We ran HSE06 hybrid DFT on MgAl2SiO6 [R3] (temperature: 300, grain: 20) and found that its lattice part of the thermal conductivity parallel to c at 300 K (Boltzmann transport theory, HSE06 hybrid DFT) is 24.67 W/mK. We ran r2SCAN+rVV10 on K4Li2WNiAs4 [I222] and found that its elastic shear modulus is 19 GPa and its modulus of elasticity in tension is 48 GPa. When Be3TeS2 [Cmc21] is calculated with r2SCAN meta-GGA, the electronic part of the relative permittivity at the r²SCAN level is 5.84. When Ca2PrAs2Br [P-3m1] is calculated with HSE06 hybrid DFT (remark: 4f levels left out), the calculated smallest valence-to-conduction band separation at the same k-point is 1.47 eV. When Pd5Au7 [Imm2] is calculated with r2SCAN meta-GGA, the atomic volume is 16.4 Å³/atom. We ran r2SCAN meta-GGA on the (001) surface of MnAg3 [P4/nmm] and found that its work function is 4.29 eV. When ZnGa2SnP4 [I-42m] (temperature: 500) is calculated with r2SCAN meta-GGA, the lattice contribution to the thermal conductivity at 500 K, maximized over direction (Boltzmann equation, r2SCAN functional) is 27.26 W/mK, the r2SCAN-BTE orientationally averaged lattice thermal conductivity at 500 K in the isotopically pure limit is 28.76 W/mK, the four-phonon contribution to the total scattering rate of heat-carrying phonons at 500 K (BTE, r2SCAN) is 22.4 %, the Λ_50 at 500 K (phonon BTE, r2SCAN) is 273.9 nm, the κ_lat along the a axis at 500 K from the phonon Boltzmann equation in r2SCAN is 27.26 W/mK and the lattice thermal cond. κ_latt ∥ b (T = 500 K, r2SCAN, Boltzmann eq.) is 27.26 W/mK. When Ti2O2N [C2/m] is calculated with r2SCAN, from the optical spectrum, the free-carrier plasma frequency ω_p is 3.28 eV.